DFT results

We ran a mean-field microkinetic model on r2SCAN+rVV10//rev-vdW-DF2 (worse than guessing on published processes) on rhodium thermal ALD on Rh(211), metal precursor dicarbonyl(cyclopentadienyl)rhodium(I), co-reactant H₂ (doses: 10 Pa for 2 s then 100 Pa for 10 s, with 5 s purges) (remark: this model missed its lab check; every site acts as a step edge in the model; the precursor already loosens a ligand as it lands; the model has no sink for the precursor's carbon, so any that stays limits growth; the slab's lower magnetic state isn't used; no growth of Rh; that may be false, as this functional puts deposition too far uphill) and found that its net areal density of Rh atoms added per cycle at 100 °C is 0.00 atoms/nm².